Simulation summary

Compound, Space group, System, Method, Remark, Result
bare Rh(111) slab, -, "Br atom (bonded to 3 Rh of the surface) of reacted HBr (split into Br (on Rh) and H (on Rh)), surface concentration Γ = 1.01 nm⁻²", PBEsol ΔSCF on r²SCAN+rVV10 geometries, other products may be lower, Br 3d5/2 core-level binding energy relative to EF (calibrated against one experimental peak) 69.20 eV
free-standing (100) film of 3 cation layers cut from body-centred tetragonal (P42/mnm) AlN, -, "clean slab, indexed to a 5.3 × 5.3 × 3.1 Å bulk cell", r²SCAN+rVV10, not checked against measurements, mean nearest-neighbor cation–anion distance in cation layer 1 from the surface (two-face average) 1.825 angstrom; mean nearest-neighbor cation–anion distance in cation layer 2 from the surface (two-face average) 1.860 angstrom
Au5/Ir(111), -, without surface reaction, RPBE, the same calculation in r2SCAN+rVV10 missed its lab check, energy of the heaped or upright form less the flat-lying form 0.08 eV
"indium gallium oxide (amorphous, 1 In per 1 Ga)", -, "O atom (bonded to 2 In and 1 Ga; 3.23 Å from the defect) at interstitial H (charge +1; as a hydroxyl; nearest metals In at 2.6 Å, In at 2.7 Å, In at 2.7 Å, In at 3.0 Å and Ga at 3.0 Å)", r²SCAN, "not checked against measurements; a learned potential made the glass; includes a lasting rearrangement of the glass; without the cell's charged background, about 0.2 eV higher per unit of positive charge; with the core hole its sign may differ", O 1s BE shift (initial state only) vs. mean O BE of the defect-free film 0.30 eV; change in the atom's initial-state O 1s binding energy on introducing the defect -0.09 eV
the gas-phase dissociation BOCl → BO + Cl, -, -, B2GP-PLYP-D3(BJ)//ωB97X-D3(BJ), not checked against measurements, D_0 5.10 eV
"amorphous Si3N4 film surface with NH2 and NH site densities of 4.3 and 4.3 nm⁻², respectively", -, "reaction Ru(tmm)(CO)3 → Ru(tmm)(CO)2* + CO (Ru(tmm)(CO)3 = tricarbonyl(trimethylenemethane)ruthenium) at a full inhibitor layer of methanesulfonic acid (bound by MeSO3H + NH2* → CH3SO3* + NH3; 3.4 per nm²), less one molecule per cell,, surface cell area 1.16 nm², p = 10 Pa", transition-state theory on r²SCAN+rVV10, not checked against measurements; an unconfirmed saddle; its edge-sharing tetrahedra may be unusually reactive; one patch of a glass that a learned potential made; the slab has a lower form; with estimated vibrations, "log₁₀ of the Arrhenius prefactor for the surface reaction starting from the adsorbed state, in s⁻¹, at 250 °C 13.5; base-10 logarithm of the unimolecular rate constant from the adsorbed state in s⁻¹ at 250 °C -5.3"
gas-phase fragmentation of precursor ion SnCl2(CO)⁺ to product ion SnCl2⁺ and neutral CO, -, -, ωB97M-V//ωB97X-D3(BJ), not checked against measurements, energy change on dissociation at 0 K 0.66 eV
gas-phase dissociative ionization e⁻ + HfCpMe → HfCp + CH3⁺ + 2 e⁻, -, -, CCSD(T)//ωB97X-D3(BJ), not checked against measurements; spin-contaminated, "Eth (thermochemical, 0 K) 12.75 eV"
tetragonal (P42/nmc) HfO2 with Y on 6.25% of the cation sites and F on 3.12% of the anion sites, -, "stress-free, one quasi-random Hf30Y2O62F2 cell", HSE06, "not checked against measurements; the tetragonal cell is distorted, and is tetragonal only on average", calculated E_gap (counting any defect levels) 6.19 eV
"AlN (wurtzite, V_Al + O_N pair at the 180° DW, wall plane (21-30))", -, "IDB* wall with one kink per 2.5 unit cells, moving by kink propagation, q = -2, defect sites (0.333, 0.667, 0) and (0.333, 0.667, -0.5) in the non-polar parent cell, wall area per defect 82 Å²", PBEsol on r²SCAN+rVV10 geometries, not checked against measurements, intrinsic domain-wall motion barrier (no defect) for the same wall area 0.940 eV
clean silicon (001) surface with a 2×1 reconstruction, -, "reaction SnH4(g) → SnH3* + H* (dissociative adsorption) at the two atoms of one dimer (bare Si and bare Si), cell cross-section 2.36 nm² parallel to the surface", r²SCAN+rVV10, -, "ΔZPE‡ (transition state minus adsorbed state) 0.00 eV; change in the transition-state energy on including ZPE, versus separated reactants 0.04 eV; zero-point vibrational contribution to ΔE_ads in the pre-reaction state 0.04 eV; zero-point vibrational energy (ZPVE) correction to the reaction energy of the product relative to the separated reactants 0.08 eV"
wurtzite AlN with Mg on 8.33% of the cation sites and Si on 8.33% of the cation sites, -, "(0001) film at +2% biaxial strain, one quasi-random Al40Mg4Si4N48 cell, single domain", LDA, not checked against measurements, elastic modulus C11 345 GPa; elastic modulus C12 112 GPa; elastic modulus C13 110 GPa; elastic modulus C33 289 GPa; elastic modulus C44 118 GPa
reaction Mo((CH3)3CN)2* → Mo(CH3C(CH2)(CH3)N)((CH3)3CN)* + H* on Si-terminated hexagonal MoSi2(10-11), -, -, harmonic transition-state theory on rev-vdW-DF2, this method missed its lab check on barriers, "lg(k_fwd/s⁻¹) at 200 °C 0.3; lg(k_fwd/s⁻¹) at 300 °C 2.5; lg(k_fwd/s⁻¹) at 400 °C 4.1; 300 °C reverse rate constant per site at unit coverages, log10(k/s⁻¹) -0.6"
short-circuited TiN(111)/Pca2_1-Hf0.5Zr0.5O2(001)/TiN(111) heterostructure with each electrode terminated by its Ti plane, -, "8 cation planes thick, ordered alloy, rock-salt TiN strained to fit the film, abrupt single-domain model, polarization counted from cubic fluorite, with 1/2 F added for each outermost cation at its top interface", RPBE on r²SCAN+rVV10 geometries, "not checked against measurements; sensitive to spin; such voltages were far off in lab checks, mostly with the wrong sign", built-in potential at zero displacement field (top minus bottom electron barrier) -0.07 V
Pca2₁ HfO2 with 6.25% Ce on the cation sites, -, "(001) film with εxx = εyy = -3% in the film plane, one Hf30Ce2O64 SQS supercell, all polar units switched together via the tetragonal phase", r²SCAN+rVV10, this method missed its lab check; real films switch at far lower fields, "theoretical intrinsic coercivity from the steepest slope of the polarization-reversal path, forward 18.2 MV/cm; intrinsic coercive field from the maximum slope of the switching path, backward 17.8 MV/cm"
amorphous HfO2 with 6.7 OH/nm², -, "reaction MoCl5 → MoCl4* + Cl* at a full inhibitor layer of bis(dimethylamino)dimethylsilane (bound by SiMe2(NMe2)2 + H* → SiC4H12N* + C2H7N; 1.7 per nm²), less one molecule per cell,, surface cell area 1.19 nm², p = 10 Pa", transition-state theory on rev-vdW-DF2//r²SCAN+rVV10, "not checked against measurements; from a constrained structure, not a true saddle; in the adsorbed product the ligand only bridges to the surface; its electronic state is in doubt; one patch of a glass that a learned potential made; the product can fall back, so it assumes a further step that takes 1 s; the top lies beyond the product, and no barrier on the way was located; with estimated vibrations", "log10(r_net / s⁻¹) per site at 550 °C, competing reactions neglected -3.6"
"tetragonal (P42/nmc) Hf0.5Zr0.5O2 with Al on 3.12% of the cation sites, Y on 3.12% of the cation sites and compensating vacancies on 1.56% of the O sites", -, "stress-free, one quasi-random Hf15Zr15AlYO63 cell", LDA, the same calculation in r2SCAN+rVV10 missed its lab check, relative energy with respect to the ferroelectric Pca2_1 phase 0.7 meV per formula unit
amorphous Ga2O3, -, "O vacancy (charge +1; the missing O was bonded to 4 Ga; nearest metals Ga at 1.7 Å, Ga at 2.1 Å, Ga at 2.2 Å, Ga at 2.3 Å and Ga at 3.3 Å)", r²SCAN, not checked against measurements; a learned potential made the glass; this form is never the stable one in HSE06, "RMS field spread σB of the whole In, Ga and H EPR hyperfine pattern about its center of gravity 109.5 mT; RMS field spread σB of the whole In, Ga and H EPR hyperfine pattern about its center of gravity (largest single-nucleus contribution excluded) 8.7 mT; spin participation ratio (as a fraction of a cell of about 180 atoms) 0.031"
bare α-Al2O3(0001), -, "surface Al atom (bonded to 3 O, and to C of the adsorbate; 0.4 Å above the adsorbate-free surface's top heavy atom; one of 2 alike) beside intact adsorbed AlMe2Cl, coverage 0.73 per nm²", HSE06 ΔSCF on r²SCAN+rVV10 geometries, "its lab check passed, but had no case like this; its calibration, in a metal, may not carry over", Al 2p3/2 XPS binding energy referred to the vacuum level of the surface before adsorption and calibrated to a single measured peak 78.87 eV
W(110) (clean surface), -, "reaction SiMe3(NMe2) → SiMe3* + NMe2* (SiMe3(NMe2) = (dimethylamino)trimethylsilane), cell footprint 1.13 nm²", r²SCAN+rVV10, not checked against measurements, ΔE_rxn (separated reactants → adsorbed products) -2.57 eV
gaseous YMe2(OH)⁺, -, "doublet, cation of: hydroxodimethylyttrium", ωB97X-D3(BJ), -, minimum Y–C distance between central atom and ligand 2.273 angstrom; longest center-to-ligand Y–C distance 2.685 angstrom; Y–O distance 1.943 angstrom; θ(C–Y–C) 99 degrees; smallest C–Y–O bond angle 103 degrees; largest C–Y–O bond angle 109 degrees
zinc-blende SiC, -, "B_Si center, 3C polytype, charge 0, spin 1/2, about C3v symmetry, nucleus: Si with 4 C at 1.89 Å, 4.65 Å from the atom with the most spin, mean of 3 alike", PBEsol on HSE06 geometries, the isotropic part lacks core polarization, Si-29 contact hyperfine constant -1.45 MHz; A_dip(²⁹Si) (A∥ = A_iso + 2A_dip) -0.97 MHz
RhCl(CO)2 + AlI2 → Rh(CO)2 + AlClI2 reaction with all species adsorbed on Al/Rh-terminated RhAl(110), -, -, RPBE//rev-vdW-DF2, "a pose with a barely broken bond is lower; close to its periodic image, so may depend on the cell's size", activation energy Ea (reference: reactants adsorbed separately) 0.42 eV
cubic Y2O3, Ia-3, interstitial Ta, r²SCAN with HSE06 band edges, a lower state may be missing; an unsure finite-size correction, ZPL (e⁻ capture at q = +5) 2.89 eV; Franck–Condon relaxation energy on electron trapping by the +5 charge state 0.98 eV; mean phonon energy ħω for electron capture at q = +5 55 meV; Huang–Rhys factor (lower bound) for electron capture in the +5 charge state 17.9; classical CC-diagram barrier to nonradiative electron trapping by a defect of charge +5 0.93 eV; emission FWHM at 300 K for electron capture in charge state +5 0.62 eV